We ran DD-PBE0 on Bi substituting for Sn in Sr2ZrSnO6 in P21/c (1 in 4) (remark: doubtful) and found that its net spin magnetisation per cell is 0.500 μ_B and its largest atomic spin magnetic moment is 0.093 μ_B.
We ran RS-DDH on a neutral vacant rubidium site in Rb2LiInF6 in Fm-3m (40-atom supercell) and found that its net spin magnetisation per cell is 1 μ_B and its largest atomic spin magnetic moment is 0.053 μ_B.
When Cr substituting for Bi in rhombohedral BiFeO3 in R3c (1 in 8) is calculated with r2SCAN meta-GGA, the net spin magnetisation per cell is 3 μ_B and the largest atomic spin magnetic moment is 3.881 μ_B.
When a nitrogen substitutional on oxygen in Ba2TiSnO6 in Fm-3m (substituted fraction x = 1/24) is calculated with r2SCAN+D3(BJ), the net spin magnetisation per cell is 1 μ_B and the largest atomic spin magnetic moment is 0.656 μ_B.